DFT results

At the LDA level, tantalum niobium silicide (Ta₂NbSi₂) in P4/mbm, No. 127 (remark: doubtful: it includes the strain energy of another functional's geometry) shows an energy of mixing from Nb3Si2 and Ta3Si2 in the P4/mbm structure of 16.45 meV/atom.